Simulation summary

According to BEEF-vdW on rev-vdW-DF2 geometries, an ordered monolayer of the phosphonic acid C8H19O3P (R-PO(OH)2 → RPO3* + H2, R = octyl) on pristine (111) facet of Al (molecules packed at 4.84 per nm², 1 to a cell) (remark: not checked against measurements; a thicker slab binds a little more weakly; the molecules pull a cation off the surface, and may etch it) has a reaction energy per molecule (from the uncoated surface and the gas, negative if favourable) of -4.14 eV.
According to BEEF-vdW on rev-vdW-DF2 geometries, an ordered monolayer of the aminosilane C15H36N2Si (O-H* + R-SiMe2(NMe2) → O-SiMe2R* + HNMe2, R = 11-aminoundecyl) on 4H-SiC(0001), with one OH on each top Si atom (molecules packed at 3.05 per nm², 1 to a cell) (remark: not checked against measurements; on the hexagonally stacked one of this polytype's two terraces) has a reaction energy per molecule (from the uncoated surface and the gas, negative if favourable) of -0.63 eV.
At the BEEF-vdW on rev-vdW-DF2 geometries level, an ordered monolayer of the sulfonic acid C18H38O3S (R-SO3H → RSO3* + H*, R = octadecyl, H* on a surface anion) on bare monoclinic ZrO2(001) (3.73 molecules per nm², 1 per cell) (remark: not checked against measurements; the surface may rebuild to a lower form) shows a reaction energy per molecule (from the uncoated surface and the gas, negative if favourable) of -3.22 eV.
At the BEEF-vdW on rev-vdW-DF2 geometries level, an ordered monolayer of the carboxylic acid C7HF5O2 (R-COOH → RCOO* + ½ H2, R = pentafluorophenyl) on pristine (111) facet of Ni (molecules packed at 3.21 per nm², 2 to a cell) (remark: not checked against measurements) shows a reaction energy per molecule (from the uncoated surface and the gas, negative if favourable) of -1.00 eV and a work function of the uncoated surface of 5.28 eV.
According to BEEF-vdW on rev-vdW-DF2 geometries, an ordered monolayer of the thiol C12H10S (R-SH → RS* + H*, R = biphenyl-4-yl, H* on a surface anion) on uncoated rutile-phase SnO2(110) (molecules packed at 3.11 per nm², 2 to a cell) (remark: not checked against measurements; sensitive to the slab's thickness) has a reaction energy per molecule (from the uncoated surface and the gas, negative if favourable) of -1.84 eV.
At the r2SCAN+rVV10 on rev-vdW-DF2 geometries level, an ordered monolayer of the alcohol C18H38O (R-OH → RO* + H*, R = octadecyl, H* on a surface anion) on bare wurtzite ZnO(10-10) (2.98 molecules per nm², 1 per cell) (remark: not checked against measurements) shows a reaction energy per molecule (from the uncoated surface and the gas, negative if favourable) of -2.94 eV.
According to r2SCAN+rVV10 on rev-vdW-DF2 geometries, an ordered monolayer of the thiol C12H23F3S (R-SH → RS* + ½ H2, R = 12,12,12-trifluorododecyl) on bare Ir(111) (4.49 molecules per nm², 2 per cell) (remark: not checked against measurements; a thicker slab probably binds a little more strongly) has a reaction energy per molecule (from the uncoated surface and the gas, negative if favourable) of -2.91 eV.
At the BEEF-vdW on rev-vdW-DF2 geometries level, an ordered monolayer of the sulfonic acid C12H26O3S (R-SO3H → RSO3* + ½ H2, R = dodecyl) on pristine (111) facet of Au (molecules packed at 3.43 per nm², 1 to a cell) (remark: not checked against measurements; without the herringbone reconstruction) shows a reaction energy per molecule (from the uncoated surface and the gas, negative if favourable) of -0.57 eV and a work function of the uncoated surface of 5.35 eV.
According to BEEF-vdW on rev-vdW-DF2 geometries, an ordered monolayer of the amine C12H27N (R-NH2 → RNH2*, R = dodecyl) on bare tetragonal SrTiO3(001), SrO-ended (3.3 molecules per nm², 1 per cell) (remark: not checked against measurements) has a reaction energy per molecule (from the uncoated surface and the gas, negative if favourable) of -1.28 eV.
According to optB88-vdW on rev-vdW-DF2 geometries, an ordered monolayer of the sulfonic acid C6H6O3S (R-SO3H → RSO3* + ½ H2, R = phenyl) on pristine (111) facet of Rh (molecules packed at 4.02 per nm², 2 to a cell) (remark: not checked against measurements) has a reaction energy per molecule (from the uncoated surface and the gas, negative if favourable) of -1.71 eV.
According to r2SCAN+rVV10 on rev-vdW-DF2 geometries, an ordered monolayer of the thiol C7H8S (R-SH → RS* + H*, R = benzyl, H* on a surface anion) on clean TiO2 anatase (101) (molecules packed at 3.45 per nm², 2 to a cell) (remark: not checked against measurements; protons moved, so the layer isn't quite the equation's product) has a reaction energy per molecule (from the uncoated surface and the gas, negative if favourable) of -1.27 eV.
According to r2SCAN+rVV10 on rev-vdW-DF2 geometries, an ordered monolayer of the carboxylic acid C5H10O2 (R-COOH → RCOO* + ½ H2, R = butyl) on bare tetragonal W2N(001), of the β-Mo2N type (5.46 molecules per nm², 1 per cell) (remark: not checked against measurements; the uncoated surface has a lower, rebuilt form) has a reaction energy per molecule (from the uncoated surface and the gas, negative if favourable) of -3.40 eV.
According to optB88-vdW on rev-vdW-DF2 geometries, an ordered monolayer of the sulfonic acid C10H5F17O3S (R-SO3H → RSO3* + H*, R = 1H,1H,2H,2H-perfluorodecyl, H* on a surface anion) on adsorbate-free AlN(10-10) (molecules packed at 3.24 per nm², 1 to a cell) (remark: not checked against measurements) has a reaction energy per molecule (from the uncoated surface and the gas, negative if favourable) of -6.26 eV.
At the r2SCAN+rVV10 on rev-vdW-DF2 geometries level, an ordered monolayer of the carboxylic acid C12H25NO2 (R-COOH → RCOO* + ½ H2, R = 11-aminoundecyl) on pristine (111) facet of Ag (molecules packed at 3.97 per nm², 2 to a cell) (remark: not checked against measurements) shows a reaction energy per molecule (from the uncoated surface and the gas, negative if favourable) of -1.49 eV and a work function of the uncoated surface of 4.53 eV.
At the BEEF-vdW on rev-vdW-DF2 geometries level, an ordered monolayer of the phosphonic acid C6H2F5O3P (R-PO(OH)2 → RPO3H* + ½ H2, R = pentafluorophenyl) on bare Ta(110) (4.35 molecules per nm², 2 per cell) (remark: not checked against measurements) shows a reaction energy per molecule (from the uncoated surface and the gas, negative if favourable) of -2.83 eV and a work function of the uncoated surface of 5.00 eV.
At the BEEF-vdW on rev-vdW-DF2 geometries level, an ordered monolayer of the phosphonic acid C18H39O3P (R-PO(OH)2 → RPO3H* + H*, R = octadecyl, H* on a surface anion) on clean h-La2O3(0001) surface (molecules packed at 3.74 per nm², 2 to a cell) (remark: not checked against measurements; protons moved, so the layer isn't quite the equation's product; includes a rearrangement of the surface) shows a reaction energy per molecule (from the uncoated surface and the gas, negative if favourable) of -3.97 eV.